Computed values

KCd2InTe3Se (Cm) was studied in r²SCAN (remark: doubtful: the cell and its end members may not have kept one structure), where its energy relative to the composition-weighted average of KCd2InSe4 and KCd2InTe4 in their I-42m forms equals 0.978 meV/atom.